Q: What does r2SCAN give for CaAgAl4 (C2/m)?
A: The imaginary part of the dielectric constant due to interband transitions at 3 eV is 14 and the imaginary part of the dielectric constant due to interband transitions at 5 eV is 3.6.

Task: estimate the r2SCAN result for Al11IrSr (C2/m, no. 12).
Answer: imaginary part of the dielectric constant due to interband transitions at 3 eV 16 and imaginary part of the dielectric constant due to interband transitions at 5 eV 5.2

Task: estimate the r2SCAN result for GaHfRh2 (I4/mmm, no. 139).
Answer: imaginary part of the dielectric constant due to interband transitions at 3 eV 16 and imaginary part of the dielectric constant due to interband transitions at 5 eV 14

Q: What does r2SCAN give for LaRh2Si2 (P4/nmm)?
A: The imaginary part of the dielectric constant due to interband transitions at 3 eV is 11 and the imaginary part of the dielectric constant due to interband transitions at 5 eV is 8.9.

Q: What does r2SCAN give for IrNi3La3 (Cmcm, no. 63)?
A: The imaginary part of the dielectric constant due to interband transitions at 0.5 eV is 65, the imaginary part of the dielectric constant due to interband transitions at 0.75 eV is 48, the imaginary part of the dielectric constant due to interband transitions at 1 eV is 34, the imaginary part of the dielectric constant due to interband transitions at 1.25 eV is 32, the imaginary part of the dielectric constant due to interband transitions at 1.5 eV is 26 and the imaginary part of the dielectric constant due to interband transitions at 2 eV is 25.

Task: estimate the r2SCAN result for Al9Ag4Sc11 (Cmmm, no. 65).
Answer: imaginary part of the dielectric constant due to interband transitions at 0.5 eV 54, imaginary part of the dielectric constant due to interband transitions at 0.75 eV 39, imaginary part of the dielectric constant due to interband transitions at 1 eV 33, imaginary part of the dielectric constant due to interband transitions at 1.25 eV 31, imaginary part of the dielectric constant due to interband transitions at 1.5 eV 29 and imaginary part of the dielectric constant due to interband transitions at 2 eV 24

Q: What does r2SCAN give for Mg2Pt2In (P4/mbm)?
A: The imaginary part of the dielectric constant due to interband transitions at 0.5 eV is 69, the imaginary part of the dielectric constant due to interband transitions at 0.75 eV is 72, the imaginary part of the dielectric constant due to interband transitions at 1 eV is 68, the imaginary part of the dielectric constant due to interband transitions at 1.25 eV is 45, the imaginary part of the dielectric constant due to interband transitions at 1.5 eV is 29 and the imaginary part of the dielectric constant due to interband transitions at 2 eV is 15.

Q: What does r2SCAN give for Rh2RuSc4 (R-3m, no. 166)?
A: The imaginary part of the dielectric constant due to interband transitions at 3 eV is 12 and the imaginary part of the dielectric constant due to interband transitions at 5 eV is 12.

Task: estimate the r2SCAN result for TiFeCo2Ir2Al2 (P-4m2).
Answer: imaginary part of the dielectric constant due to interband transitions at 3 eV 26 and imaginary part of the dielectric constant due to interband transitions at 5 eV 9.6

Q: What does r2SCAN+rVV10 give for Cs2ScTe3 (Cmcm)?
A: The imaginary part of the dielectric constant due to interband transitions at 3 eV is 3.6 and the imaginary part of the dielectric constant due to interband transitions at 5 eV is 4.6.

Task: estimate the r2SCAN result for La2ScPd4Al3 (P-4m2).
Answer: imaginary part of the dielectric constant due to interband transitions at 0.5 eV 88, imaginary part of the dielectric constant due to interband transitions at 0.75 eV 50, imaginary part of the dielectric constant due to interband transitions at 1 eV 35, imaginary part of the dielectric constant due to interband transitions at 1.25 eV 27, imaginary part of the dielectric constant due to interband transitions at 1.5 eV 22 and imaginary part of the dielectric constant due to interband transitions at 2 eV 13

Task: estimate the r2SCAN result for Ta3MgS6 (P6_322, no. 182).
Answer: imaginary part of the dielectric constant due to interband transitions at 0.5 eV 0.54, imaginary part of the dielectric constant due to interband transitions at 0.75 eV 0.05, imaginary part of the dielectric constant due to interband transitions at 1 eV 0.00, imaginary part of the dielectric constant due to interband transitions at 1.25 eV 0.00, imaginary part of the dielectric constant due to interband transitions at 1.5 eV 0.03 and imaginary part of the dielectric constant due to interband transitions at 2 eV 1.5

Q: What does r2SCAN give for AlIn3Mg4Ba2 (P-4m2, no. 115)?
A: The imaginary part of the dielectric constant due to interband transitions at 3 eV is 13 and the imaginary part of the dielectric constant due to interband transitions at 5 eV is 3.1.

Task: estimate the r2SCAN result for Ga2CuRhLa (I-4m2, no. 119).
Answer: imaginary part of the dielectric constant due to interband transitions at 0.5 eV 104, imaginary part of the dielectric constant due to interband transitions at 0.75 eV 67, imaginary part of the dielectric constant due to interband transitions at 1 eV 29, imaginary part of the dielectric constant due to interband transitions at 1.25 eV 16, imaginary part of the dielectric constant due to interband transitions at 1.5 eV 11 and imaginary part of the dielectric constant due to interband transitions at 2 eV 12

Task: estimate the r2SCAN result for InNiMg3 (C2/m, no. 12).
Answer: imaginary part of the dielectric constant due to interband transitions at 0.5 eV 71, imaginary part of the dielectric constant due to interband transitions at 0.75 eV 54, imaginary part of the dielectric constant due to interband transitions at 1 eV 43, imaginary part of the dielectric constant due to interband transitions at 1.25 eV 38, imaginary part of the dielectric constant due to interband transitions at 1.5 eV 30 and imaginary part of the dielectric constant due to interband transitions at 2 eV 19

Q: What does r2SCAN give for Pd4Sr2Ge3As (P-4m2, no. 115)?
A: The imaginary part of the dielectric constant due to interband transitions at 0.5 eV is 58, the imaginary part of the dielectric constant due to interband transitions at 0.75 eV is 49, the imaginary part of the dielectric constant due to interband transitions at 1 eV is 38, the imaginary part of the dielectric constant due to interband transitions at 1.25 eV is 26, the imaginary part of the dielectric constant due to interband transitions at 1.5 eV is 20 and the imaginary part of the dielectric constant due to interband transitions at 2 eV is 10.

Task: estimate the r2SCAN result for W3V2Nb2 (C2/m, no. 12).
Answer: imaginary part of the dielectric constant due to interband transitions at 3 eV 20 and imaginary part of the dielectric constant due to interband transitions at 5 eV 21

Task: estimate the r2SCAN result for SnPt5Pd2 (Pbam, no. 55).
Answer: imaginary part of the dielectric constant due to interband transitions at 3 eV 12 and imaginary part of the dielectric constant due to interband transitions at 5 eV 5.7

Task: estimate the r2SCAN result for Zn2CuLa2 (C2/m, no. 12).
Answer: imaginary part of the dielectric constant due to interband transitions at 0.5 eV 84, imaginary part of the dielectric constant due to interband transitions at 0.75 eV 63, imaginary part of the dielectric constant due to interband transitions at 1 eV 46, imaginary part of the dielectric constant due to interband transitions at 1.25 eV 37, imaginary part of the dielectric constant due to interband transitions at 1.5 eV 30 and imaginary part of the dielectric constant due to interband transitions at 2 eV 20

Task: estimate the r2SCAN result for Hf2Pd9Sb (P4/mmm).
Answer: imaginary part of the dielectric constant due to interband transitions at 3 eV 19 and imaginary part of the dielectric constant due to interband transitions at 5 eV 8.0

Task: estimate the r2SCAN result for Ga6IrRu5 (Immm, no. 71).
Answer: imaginary part of the dielectric constant due to interband transitions at 0.5 eV 33, imaginary part of the dielectric constant due to interband transitions at 0.75 eV 11, imaginary part of the dielectric constant due to interband transitions at 1 eV 5.3, imaginary part of the dielectric constant due to interband transitions at 1.25 eV 2.9, imaginary part of the dielectric constant due to interband transitions at 1.5 eV 2.5 and imaginary part of the dielectric constant due to interband transitions at 2 eV 5.0

Task: estimate the r2SCAN result for Ag2InGa3 (R-3m).
Answer: imaginary part of the dielectric constant due to interband transitions at 3 eV 9.7 and imaginary part of the dielectric constant due to interband transitions at 5 eV 1.7

Task: estimate the r2SCAN result for TaPd9Al2 (P4/mmm).
Answer: imaginary part of the dielectric constant due to interband transitions at 3 eV 15 and imaginary part of the dielectric constant due to interband transitions at 5 eV 6.3

Task: estimate the r2SCAN result for SnPtMg (Pnma, no. 62).
Answer: imaginary part of the dielectric constant due to interband transitions at 0.5 eV 63, imaginary part of the dielectric constant due to interband transitions at 0.75 eV 64, imaginary part of the dielectric constant due to interband transitions at 1 eV 36, imaginary part of the dielectric constant due to interband transitions at 1.25 eV 27, imaginary part of the dielectric constant due to interband transitions at 1.5 eV 22 and imaginary part of the dielectric constant due to interband transitions at 2 eV 15